Computed values

DD-PBE0 on HSE06 geometries gives an arsenic dopant on a nitrogen site paired with a magnesium dopant on a gallium site in wurtzite gallium mononitride (charge 0, spin 1/2, about C3v symmetry, nucleus: Ga with 4 N at 1.91 to 1.96 Å, 3.7 Å from the atom with the most spin, mean of 6 alike) a quadrupole coupling eQVzz/h of ⁶⁹Ga of -11.6 MHz and a net spin on the atom (in its Voronoi cell) of -0.001 electrons.